With r2SCAN, we obtain for N-doped amorphous Ga-Zn-O (one N_O, Ga:Zn = 2:1) (O site, d(Ga–O) = 1.82, 1.84 Å and d(Zn–O) = 1.95 Å in the defect-free cell) (remark: a learned potential made the glass; not checked against measurements, and a related check on crystals missed; one site in one model) a reaction energy for filling the oxygen vacancy with ½N2 (charge state 0 → -1, Fermi level at the CBM, negative if favorable) of -0.10 eV and a reaction energy for filling the oxygen vacancy with ½N2 (charge state +2 → -1, Fermi level at the CBM, negative if favorable) of -0.79 eV. Calculations on an O vacancy holding one H in amorphous In-Ga-Zn oxide (In:Ga:Zn = 10:1:1) (charge +1, with H bonded to In at 1.96 Å, In at 2.26 Å, In at 2.35 Å, and 2.69 Å from the nearest O) with r2SCAN (remark: a learned potential made the glass; this method's wavenumbers just missed their lab check) yield a frequency of the highest harmonic H mode of 1073 cm⁻¹ and a Bader charge of H of -0.51 e. Calculations on a rutile-type TiO2–HfO2 superlattice with (100) interfaces (cation planes per layer: 2/2, stress: zero, SG Pc) with HSE06 on r2SCAN+rVV10 geometries (remark: not checked against measurements) yield a theoretical bandgap energy of 3.94 eV. Calculations on thermal ALD of TiAl on Al-terminated γ-TiAl(110) from Ti(CH3)Cl3, then Al(C2H5)3 (doses: 10 Pa for 2 s then 100 Pa for 10 s, with 5 s purges) with a mean-field microkinetic model on RPBE//rev-vdW-DF2 (worse than guessing on published processes) (remark: this model missed its lab check; growth from the precursor alone may be false; the model has no sink for the precursor's carbon, so any that stays limits growth; saturation is unsure, as dense layers rebuild the surface; no growth of TiAl, with solid TiC favoured; that may be false, as this functional puts deposition too far uphill; the precursor alone deposits more if its residues can form a compound) yield a net number of Al atoms deposited per unit area per cycle at 200 °C of 0.0061 atoms/nm² and a net number of Ti atoms deposited per unit area per cycle at 200 °C of 0.018 atoms/nm². With PBE0-D3(BJ)//ωB97X-D3(BJ), we obtain for the gas-phase dissociative electron attachment e⁻ + PHCl → PCl + H⁻ (remark: not checked against measurements) a thermochemical threshold E_th(0 K) of 2.38 eV. With r2SCAN + T-matrix and Boltzmann transport, we obtain for Sn_Ga in rhombohedral GaInZnO4 [R3m, #160] (ordered structure, charge state +1, phonon-carrier scattering neglected, defect concentration 1×10²⁰ cm⁻³, directionally averaged) (remark: this method missed its lab check on dopants that give free carriers; the defect's scattering is probably a little low; the real, disordered material conducts heat much less well) a k_L (T = 200 K) of 39.2 W/(m K), a k_L (T = 400 K) of 16.4 W/(m K) and a k_L (T = 600 K) of 10.5 W/(m K). Calculations on the Cl-loss channel forming Mo(CO)2⁻ in DEA to gaseous MoCl(CO)2 with ωB97M-V//ωB97X-D3(BJ) (remark: not checked against measurements; unsure, as CCSD(T) disagrees; a ground state's spin is unsure) yield a thermochemical threshold E_th(0 K) of 3.37 eV. Calculations on B on Ge's site next to a vacancy of Si in zinc-blende SiGe [F-43m] (an ordered alloy, charge -1, spin 1, about C3v symmetry, nucleus: Si with 4 Ge at 2.40 to 2.41 Å, 6.17 Å from the atom with the most spin, mean of 3 alike) with r2SCAN on HSE06 geometries (remark: the ground state is unsure; the isotropic part lacks core polarization) yield a Si-29 contact hyperfine constant of -5.60 MHz and a ²⁹Si anisotropic HFCC A_aniso (A∥ = A_iso + 2A_aniso) of -0.69 MHz. With ωB97X-D3(BJ), we obtain for gaseous ICl⁻ (doublet, anion of: iodine monochloride) an I Hirshfeld charge of -0.45 e, a Cl Hirshfeld charge of -0.55 e, an unpaired spin population on iodine from Hirshfeld analysis of 0.62 and an unpaired spin population on chlorine from Hirshfeld analysis of 0.38. Calculations on the gas-phase reaction Sn(iPr-amd)2 + H2O → Sn(OH)(iPr-amd) + HiPr-amd (iPr-amd: N,N'-diisopropylacetamidinato) with transition-state theory on PBE0-D3(BJ)//ωB97M-V (remark: not checked against measurements; the saddle lies below the separated products; the reactants first form a complex; the barrier from the reactants' complex may be much higher) yield a base-10 logarithm of the per-molecule reaction rate in s⁻¹ at 200 °C and p(co-reactant) = 100 Pa of 2.4, a base-10 logarithm of the per-molecule reaction rate in s⁻¹ at 300 °C and p(co-reactant) = 100 Pa of 2.3 and a base-10 logarithm of the per-molecule reaction rate in s⁻¹ at 400 °C and p(co-reactant) = 100 Pa of 2.2. With ωB97M-V//r2SCAN+rVV10 with a CCSD(T) cluster correction, we obtain for the etch step (*O)2SiF(OH) + HF(g) + HF(g) → (*O)SiF2(OH) + *OH + HF(g) (HF breaking the Si-O back bond, with a second HF as the proton's relay) on hydroxylated α-quartz SiO2(0001) with 9.7 geminal silanols per nm² (1.44 nm² supercell) (remark: r2SCAN+rVV10 missed its lab check on barriers; a higher saddle may lie on the way; the saddle may be that of another motion) an activation barrier relative to the adsorbed state of 1.69 eV, an apparent activation barrier relative to the separated reactants of 0.70 eV, a transition-state energy relative to the adsorbed products of 1.19 eV and a max_(i<j) (E_j − E_i) along the reaction path, including desorption of 1.79 eV. With ωB97M-V/SMD//B3LYP-D4, we obtain for the conversion of Y(OH)2(OHf(OH)3)(H2O) into Hf(OH)4 and Y(OH)3(H2O) by reaction with H2O in water (1 M undissociated species in pure water, implicit solvent only) (remark: checked against only a few measurements) a ΔG at 25 °C of 10.3 kJ/mol and a Δ_rE (electronic) of 48.4 kJ/mol. Calculations on the conversion of adsorbed H2O and adsorbed fluorine into adsorbed HF and adsorbed OH on Mo(321) with RPBE//rev-vdW-DF2 (remark: not checked against measurements) yield a reaction energy at infinite separation of the adsorbed species of 0.42 eV. Calculations on the gas-phase reaction GaCl2(OPh) → GaCl2 + OPh with a collision-limit estimate on ωB97M(2)//PBE0-D3(BJ) (remark: not checked against measurements) yield a common logarithm of an upper bound on the high-pressure-limit rate constant in s⁻¹ at 200 °C of -13.5, a common logarithm of an upper bound on the high-pressure-limit rate constant in s⁻¹ at 300 °C of -7.8 and a common logarithm of an upper bound on the high-pressure-limit rate constant in s⁻¹ at 400 °C of -3.7. Calculations on non-polar orthorhombic (Pbcn) HfO2 with Ni on 6.25% of the cation sites and compensating vacancies on 3.12% of the O sites (stress-free, one quasi-random Hf30Ni2O62 cell) with r2SCAN+rVV10 yield an effective coordination number (ECN) of Ni of 4.9, an average first-shell bond length of Ni of 2.022 Å, an effective coordination number (ECN) of Hf of 5.7, an average first-shell bond length of Hf of 2.075 Å, an effective coordination number (ECN) of O of 2.9 and an average first-shell bond length of O of 2.074 Å. With LC-ωPBE-D3(BJ)/SMD//B3LYP-D4, we obtain for the reaction of H3O⁺(aq) with the SiO2 model cluster Si(OH)2F-OSiH3 that hydrolyzes the Si–O bond (extra explicit waters: 6, etchant: 1 M, mechanism: associative) (remark: this method missed its lab check; in ωB97M-V/SMD it lies below a neighboring minimum, so is no barrier from that side; probably too high, as the hydronium must stay beside the bond) a G(TS2) − G(separated reactants) for H transfer at 25 °C of 61.9 kJ/mol and a Gibbs free energy of TS3 (2 H transfers) relative to the separated reactants at 25 °C of 63.9 kJ/mol. Calculations on Ag_Hf in monoclinic HfO2 [P21/c, #14] with r2SCAN with HSE06 band edges (remark: less sure for a partly filled d or f shell; the host's gap may be too narrow) yield a charge-state transition level (0/+) referenced to the VBM of 0.87 eV, a donor ionization energy (0/+) of 4.82 eV, an acceptor ionization energy (-/0) of 1.12 eV, a charge-state transition level (-/0) under the CBM of 4.57 eV, a charge-state transition level (2-/-) referenced to the VBM of 2.21 eV and a charge-state transition level (2-/-) under the CBM of 3.47 eV. With HSE06 + transition-state theory with a kT/h prefactor, we obtain for a near-interface oxygen vacancy in the a-Al2O3/ZnO(11-20) stack (1.7 Å into the amorphous Al2O3 from interface 1, total charge +1, reaction: H in the O vacancy → the vacancy + H on a nearby anion) (remark: one path at one site in one model; not checked against measurements) a log₁₀ of the forward reaction rate (s⁻¹) including zero-point energy at 125 °C of -13.5, a log₁₀ of the forward reaction rate (s⁻¹) including zero-point energy at 400 °C of -2.5, a zero-point-corrected log10 of the reverse reaction rate in s⁻¹ at 125 °C of 10.8 and a zero-point-corrected log10 of the reverse reaction rate in s⁻¹ at 400 °C of 11.9. With r2SCAN, we obtain for Al interstitial in a-MgAl2O4 (in charge state 0, mean value across supercells) (remark: a learned potential made the glass) a total magnetization at the starting point of the migration path of 1 μ_B, a distance between Al and the closest neighboring atom in the initial configuration for migration of 1.81 Å and a strain energy of the glass in the initial state of migration of 5.25 eV. With TASK on r2SCAN geometries, we obtain for SiGe (space group F-43m) doped with 7.3×10²⁰ cm⁻³ Pb occupying 3.12% of the Si sublattice (ordered alloy, periodically repeated neutral dopants, lattice constants fixed at the undoped r2SCAN values, no SOC) (remark: not checked against measurements) an impurity potential seen by electrons 0.04 eV from E_C at a crystal momentum transfer of 0.57 Å⁻¹ (rms matrix element × V_cell) of 57 eV Å³. With harmonic transition-state theory on r2SCAN+rVV10//rev-vdW-DF2, we obtain for the reaction CCHCHC* → 2 CHC* on Ru(10-15) (remark: the same calculation in rev-vdW-DF2 missed its lab check on barriers) a lg(k_fwd/s⁻¹) at 200 °C of 4.2, a lg(k_fwd/s⁻¹) at 300 °C of 5.8, a lg(k_fwd/s⁻¹) at 400 °C of 6.9 and a log10(k_rev/s⁻¹) at 300 °C, per site at unit coverages of -1.2. Calculations on gaseous MoCl2(NCMe)2⁻ (quartet, anion of: bis(acetonitrile)dichloromolybdenum) with PBE0-D3(BJ)//ωB97X-D3(BJ) (remark: a ground state's spin is unsure; the ion is at best metastable) yield an electronic energy difference (sextet minus quartet) of 0.26 eV. Calculations on Al_i in zinc-blende GaP [F-43m, #216] (dopant-favourable growth limit, μ_Al − μ_Al(elemental) = -0.44 eV) with r2SCAN with HSE06 band edges (remark: a lower state may be missing; the guest may have taken a host atom's site; not checked against measurements) yield a defect formation energy at the valence band maximum (q = +1) of 2.33 eV and a formation energy ΔE_f with the Fermi level at the center of the bandgap of 3.46 eV. Calculations on N on O's site next to a vacancy of O in monoclinic ZrO2 [P21/c] (charge +1, on the O site with 3 Zr at 2.05 to 2.16 Å and the O site with 4 Zr at 2.15 to 2.27 Å, atom: Zr with 5 O at 2.06 to 2.27 Å and 1 N at 2.08 Å, 2.1 Å from the defect) with r2SCAN ΔSCF (remark: such values missed their lab check, which had only other elements) yield a ΔE_B(Zr 3d) relative to the perfect crystal of -0.30 eV, a Zr 3d initial-state CLS vs. defect-free bulk of -0.19 eV and a final-state relaxation contribution to the Zr 3d BE shift from the perfect-lattice value of -0.11 eV.